Simulation summary

## monoclinic Sn3WO6 in No. 15, H_{i}
r2SCAN+rVV10, against HSE06's band edges results
deepest defect transition level, from the nearer of the VBM and CBM: 0.80 eV
position of the defect's donor level below E_CBM: 0.80 eV
formation energy of H_i⁺ at the VBM: -0.33 eV

## cubic HfSb in No. 225
a learned potential, on a structure that the potential relaxed and DFT didn't results
mean atomic volume of the structure optimised with a machine-learned potential and not with DFT: 23.86 Å3/atom
MLFF formation energy E_form of the MLFF-optimised structure without DFT re-optimisation: -0.489 eV per atom
MLIP energy above competing phases (MLIP-relaxed structure, no DFT relaxation): 232 meV atom⁻¹

## rhombohedral SrCu2Ga in No. 166
r2SCAN+rVV10 results
heat of formation: -0.27 eV per atom

## hexagonal NdPt3Al2 in No. 191
r2SCAN results
D_calc: 12.18 g/cm^3
signed distance to the hull of all other phases (positive above): 10 meV atom⁻¹
D(E_F): 0.30 per eV per atom

## tetragonal YPd2Si2 in No. 139, (114) slab
r2SCAN+rVV10 results
work function Φ: 4.08 eV

## La2ZnNiO6 in R-3
HSE06 results
volume: 11.5 Å3/atom

## orthorhombic Cu5Au3 in No. 65
r2SCAN results
volume: 13.8 Å3/atom

## monoclinic Ba2TiSe4 in No. 11
G0W0@r2SCAN results
calculated difference between the direct and fundamental G0W0 band gaps without excitonic effects: 0.00 eV

## Gd11LuAl20O48 in F222
r2SCAN results
D_calc: 6.04 g/cm^3
signed distance to the hull of all other phases (positive above): 1 meV atom⁻¹
cohesion energy: 6.73 eV per atom

## monoclinic Ag2HgGeTe2Se2 in No. 5
HSE06+D3 results
calculated lowest direct bandgap: 0.65 eV
bandgap calculated with spin–orbit coupling (SOC): 0.49 eV
D_calc: 6.80 g/cm^3
signed distance to the hull of all other phases (positive above): 44 meV atom⁻¹

## cubic Pb7SnTe8 in No. 225
HSE06 results
calculated band-gap energy: 0.73 eV

## monoclinic Cs2Sb3Te6 in No. 12, (111) slab
r2SCAN+rVV10 results
surface energy: 0.23 J m⁻²

## Hf2AlSi2 in P4/mbm
r2SCAN results
average vacancy-set energy: 0.99 eV

## trigonal Zn2SeS in No. 156
r2SCAN+rVV10 results
B_0: 73 GPa

## orthorhombic CrSeI in No. 59
r2SCAN+rVV10 results
B_0: 28 GPa

## ZrNiGa in P-62m
r2SCAN+rVV10 results
surface energy γ of the lowest-energy face in its most stable termination: 2.12 J m⁻²

## ScGe2 in Cmcm
r2SCAN+rVV10 results
D_calc: 5.79 g/cm^3
signed distance to the hull of all other phases (positive above): 5 meV atom⁻¹
cohesion energy: 4.72 eV per atom
D(E_F): 0.35 per eV per atom

## monoclinic BaPt4As6 in No. 15
HSE06 with spin-orbit coupling results
difference between the direct and fundamental band gaps (HSE06+SOC): 0.09 eV
decrease in the HSE06 bandgap on including SOC: -0.06 eV

## rhombohedral NaGdSe2 in No. 166, (10-17) slab
r2SCAN results
surface energy: 0.47 J m⁻²

## orthorhombic Mg2Pd2Si in No. 71
r2SCAN results
volume: 17.0 Å3/atom

## LiNd2RuO6 in P21/c
r2SCAN results
remark: 4f moments left out
negative of the relaxation volume of the lowest-energy Li vacancy: -3.9 Å³
change in total magnetic moment of the cell on removing one Li atom: 0.54 μB

## trigonal CaAg4MgS4 in No. 164
r2SCAN results
heat of formation: -0.84 eV per atom

## Hf2CuN in Cmcm, (010) surface
r2SCAN results
surface energy: 2.08 J m⁻²

## hexagonal MgTa2N3 in No. 193, (11-22) slab
r2SCAN results
work function Φ: 3.87 eV